Simulation summary

compound & symmetry & theory & formation energy [eV per atom] & experimental value \\
\hline
Cs3Au2I7 & I4/mmm & r2SCAN+rVV10 & -0.94 & - \\
Ba$_{2}$SrUAs$_{4}$ & P2/m, #10 & r2SCAN+rVV10 & -1.18 & - \\
Ga$_{3}$Al & Cmmm, #65 & r2SCAN meta-GGA & 0.13 & - \\
Li$_{3}$Tl$_{2}$I$_{5}$ & C2/m, #12 & r2SCAN+rVV10 & -1.10 & - \\
Cs6GaSb3 & P21/m & r2SCAN+rVV10 & -0.63 & - \\
NpTiS$_{3}$ & Pnma, #62 & r2SCAN meta-GGA & -1.88 & - \\
Ba$_{2}$TeSe$_{2}$ & I4/mmm, #139 & r2SCAN+rVV10 & -1.89 & - \\
SrSnBi$_{4}$ & C2/m, #12 & r2SCAN+rVV10 & -0.24 & - \\
Ca2Ir4SnGe3 & P-4m2 & r2SCAN meta-GGA & -0.64 & - \\
Na$_{3}$Y$_{2}$ScO$_{6}$ & C2/m, #12 & r2SCAN meta-GGA & -3.05 & - \\
Ti$_{3}$PdPt$_{2}$Zn$_{2}$Al & Amm2, #38 & r2SCAN meta-GGA & -0.77 & - \\
K$_{2}$HgNp$_{3}$O$_{12}$ & C2/m, #12 & r2SCAN meta-GGA & -2.42 & - \\
Zn$_{3}$(AsO$_{4}$)$_{2}$ & P2$_{1}$/c, #14 & r2SCAN meta-GGA & -1.53 & - \\
WPt5Zn4 & P4/mmm & r2SCAN meta-GGA & -0.54 & - \\
K$_{2}$Na$_{2}$HgAs$_{2}$ & R$\bar{3}$m, #166 & r2SCAN+rVV10 & -0.49 & - \\
Ca$_{2}$Pt$_{6}$Si & C2/m, #12 & r2SCAN meta-GGA & -0.91 & - \\
YWFe$_{6}$Co$_{5}$ & Imm2, #44 & r2SCAN meta-GGA & 0.02 & - \\
RaLaCo$_{2}$O$_{5}$ & C2/m, #12 & r2SCAN+U & -2.32 & - \\
MgTa$_{2}$Ir$_{3}$ & P4/mmm, #123 & r2SCAN meta-GGA & -0.61 & - \\
NiTc$_{2}$O$_{8}$ & P$\bar{3}$m1, #164 & r2SCAN+U+rVV10 & -1.49 & - \\
Li$_{3}$CuV$_{4}$O$_{12}$ & C2, #5 & r2SCAN meta-GGA & -2.38 & - \\
ZnGeSe$_{2}$ & R3m, #160 & r2SCAN+rVV10 & -0.43 & - \\
CoS & P4/m, #83 & r2SCAN meta-GGA & -0.36 & CoS (α): formation enthalpy = -80.75 kJ/mol (298 K, precipitated sulfide, precipitation) \\
BaPd4F12 & Im-3m & r2SCAN meta-GGA & -1.90 & - \\
Ba8Bi3AsBr4 & R-3m & r2SCAN+rVV10 & -1.74 & - \\
NaTl$_{2}$MgBr$_{5}$ & Cmc2$_{1}$, #36 & r2SCAN+rVV10 & -1.34 & - \\
Ni$_{2}$InSn & Pmmn, #59 & r2SCAN meta-GGA & -0.14 & - \\
Rb$_{2}$PbSeS & P2$_{1}$/m, #11 & r2SCAN+rVV10 & -1.04 & - \\
PuICl & P3m1, #156 & r2SCAN+rVV10 & -1.78 & - \\
C$_{19}$H$_{13}$ClO$_{2}$ & P2$_{1}$, #4 & r2SCAN+rVV10 & -0.07 & - \\
Mn$_{2}$Pd$_{5}$Pt$_{5}$ & C2/m, #12 & r2SCAN meta-GGA & -0.32 & - \\
C14H26CoO20S2 & P-1 & r2SCAN+U+rVV10 & -0.82 & - \\